Computed values

| compound | space group | system | method | electronic density of states near the Fermi level (within about 0.2 eV) [states/eV per atom] |
|---|---|---|---|---|
| As2Bi2HgIn | Pm | on the lattice of CdHgBi2As2 | DFT-HSE06 | 0.408 |